DFT results

Q: What does r2SCAN meta-GGA give for Ba2Pt2Ag [Immm]?
A: The reflectivity at 450 nm is 41 %, the reflectivity at 550 nm is 45 %, the reflectivity at 633 nm is 43 % and the reflectivity at 650 nm is 43 %.

Task: estimate the r2SCAN meta-GGA result for GaPdLaCa [Amm2].
Answer: reflectivity at 450 nm 50 %, reflectivity at 550 nm 55 %, reflectivity at 633 nm 54 % and reflectivity at 650 nm 55 %

Task: estimate the r2SCAN+rVV10 result for Pt₃IrBa₈ [R3̄m].
Answer: reflectivity at 450 nm 25 %, reflectivity at 550 nm 36 %, reflectivity at 633 nm 31 % and reflectivity at 650 nm 32 %

Q: What does r2SCAN+rVV10 give for La₄P₃F [Cmmm]?
A: The reflectivity at 450 nm is 27 %, the reflectivity at 550 nm is 26 %, the reflectivity at 633 nm is 21 % and the reflectivity at 650 nm is 19 %.

Q: What does r2SCAN meta-GGA give for Pd₁₀LaSr [Pmmm]?
A: The reflectivity at 450 nm is 54 %, the reflectivity at 550 nm is 59 %, the reflectivity at 633 nm is 60 % and the reflectivity at 650 nm is 59 %.

Q: What does r2SCAN meta-GGA give for In₃Pt₂Ba₂ [C2/m]?
A: The reflectivity at 450 nm is 45 %, the reflectivity at 550 nm is 52 %, the reflectivity at 633 nm is 57 % and the reflectivity at 650 nm is 57 %.

Task: estimate the r2SCAN meta-GGA result for InZn₈Au₂ [C2/m].
Answer: reflectivity at 450 nm 79 %, reflectivity at 550 nm 77 %, reflectivity at 633 nm 77 % and reflectivity at 650 nm 77 %

Q: What does r2SCAN meta-GGA give for Au₃Sr₂P [Pmm2]?
A: The reflectivity at 450 nm is 40 %, the reflectivity at 550 nm is 34 %, the reflectivity at 633 nm is 37 % and the reflectivity at 650 nm is 38 %.

Q: What does r2SCAN meta-GGA give for Sc3Zn3Ga2 [Cmcm]?
A: The reflectivity at 450 nm is 44 %, the reflectivity at 550 nm is 50 %, the reflectivity at 633 nm is 56 % and the reflectivity at 650 nm is 57 %.

Task: estimate the r2SCAN meta-GGA result for CaAuIn [P-62m].
Answer: reflectivity at 450 nm 51 %, reflectivity at 550 nm 62 %, reflectivity at 633 nm 67 % and reflectivity at 650 nm 67 %

Task: estimate the r2SCAN meta-GGA result for RuMnCrV [F4̄3m].
Answer: reflectivity at 450 nm 57 %, reflectivity at 550 nm 59 %, reflectivity at 633 nm 56 % and reflectivity at 650 nm 56 %

Task: estimate the r2SCAN meta-GGA result for Co₃Fe [Immm].
Answer: reflectivity at 450 nm 52 %, reflectivity at 550 nm 51 %, reflectivity at 633 nm 50 % and reflectivity at 650 nm 51 %